First-principles data

1. Y8Si3PTe4 (space group R-3m): PBEsol density of states within about 0.4 eV of the Fermi energy 0.237 states/eV per atom
2. Mo4 Nb1 Ti1 (010) surface (space group Cmmm), slab thickness = 14.3 Å: LDA (remark: doubtful: it includes the strain energy of another functional's geometry) surface energy γ 4.16 J/m²
3. Ge3 La1 Ni1 (space group I4mm): LDA density of states within about 0.4 eV of the Fermi energy 0.281 states/eV per atom
4. full-Heusler CrCo₂Ge, neutral Co vacancy, periodic cell with 32 atoms: r2SCAN density of states within about 0.4 eV of the Fermi energy 0.607 states/eV per atom, spin polarization P close to the Fermi level 68.57 %, total spin moment per cell 29.11 μ_B, maximum atom-resolved spin moment 2.343 μ_B